C15b SnCu$_{4}$Mg (111) surface by RPBE (remark: on the Cu side of (111), nearest to Cu) → activation barrier E$_{a}$ for dissociating gaseous CO$_{2}$ on the surface, calculated with the RPBE functional 1.13 eV, DFT-RPBE transition state energy for dissociative chemisorption of CO$_{2}$ 1.07 eV, E$_{ads}$(dissociated CO$_{2}$, adjacent fragments, RPBE) 0.91 eV
Ag$_{14}$Pd$_{3}$Ca$_{2}$ (10$\bar{1}$1) surface (R$\bar{3}$m, no. 166) by RPBE (remark: on (10−11), C next to Pd, O to Ag and Ca) → activation barrier E$_{a}$ for dissociating gaseous CO$_{2}$ on the surface, calculated with the RPBE functional 1.09 eV, dissociation barrier of adsorbed CO$_{2}$ (RPBE) 1.55 eV, DFT-RPBE transition state energy for dissociative chemisorption of CO$_{2}$ 1.09 eV, E$_{ads}$(dissociated CO$_{2}$, adjacent fragments, RPBE) 0.52 eV